DFT results

With r2SCAN+SOC, we obtain for Nb3C2 (P4/mbm) a formation enthalpy of -0.3 eV/atom.